DFT results

Within PET-MAD-S 1.6 (machine-learned potential), neutral Va<sub>W</sub> (8-fold site) in TaW<sub>2</sub>MoAs<sub>6</sub> in Cm, monoclinic (30-atom supercell, elemental reference states) is found to have a formation energy of 2.26 eV.
Within rev-vdW-DF2, the MgPd<sub>5</sub>Al<sub>4</sub> (110) surface in P4/mmm, tetragonal (6.4 Å thick film) is found to have a near-Fermi-level density of states (DOS, window half-width ≈ 0.2 eV) of 0.360 states/eV per atom.
The (100) surface of SrCaNb2O6 in I-42m (8.4 Å film) was studied in HSE12s (remark: doubtful: it includes the strain energy of another functional's geometry), where its surface energy γ equals 1.35 J/m².
The (001) surface of Mg2C3 in Pnnm (7.4 Å film) was studied in LDA (remark: doubtful: it includes the strain energy of another functional's geometry), where its surface energy γ equals 1.15 J/m².
The (001) surface of Ir8Pd in I4/mmm (7.7 Å film) was studied in r²SCAN, where its near-Fermi-level density of states (DOS, window half-width ≈ 0.2 eV) equals 1.315 states/eV per atom.
Within r²SCAN+D3(BJ)+SOC, a sheet of MoSSe in R3m (1 layer) is found to have a calculated smallest valence-to-conduction band gap at the same k-point of 1.595 eV.
Pb<sub>Si</sub> in Mn5Si3-type Zr<sub>5</sub>Si<sub>3</sub> in P6<sub>3</sub>/mcm, hexagonal (dopant: Pb, 5.56%) was studied in r²SCAN, where its near-Fermi-level density of states (DOS, window half-width ≈ 0.4 eV) equals 0.487 states/eV per atom.
the Ba<sub>2</sub>PtCuZn<sub>6</sub> (11-20) surface in R-3m, rhombohedral (9.9 Å thick film) was studied in r²SCAN, where its near-Fermi-level density of states (DOS, window half-width ≈ 0.2 eV) equals 0.460 states/eV per atom.
P<sub>B</sub> in hexagonal TiB<sub>2</sub> (1/16 substitution) was studied in GGA-PBEsol, where its near-Fermi-level density of states (DOS, window half-width ≈ 0.4 eV) equals 0.226 states/eV per atom.
Within HSE06, the ZnMoO<sub>4</sub> (001) surface in P2/c, monoclinic (9.7 Å thick film) is found to have a conduction band minimum below the vacuum level of 4.24 eV.
Within r²SCAN, the (010) surface of Pt5NiGe3 in Amm2 (17.3 Å film) is found to have an average nearest-neighbour interatomic distance of 2.441 angstrom, a geometric slab thickness excluding atomic radii of 15.38 angstrom and a shortest interatomic distance of 2.334 angstrom.
Within GGA-PBEsol, the (110) surface of Zr2MnRh in P4/mmm (4.5 Å film) (remark: doubtful: a missing or small moment may come from starting with too little spin, or none) is found to have an E<sub>vac</sub> − E<sub>F</sub> of 3.63 eV.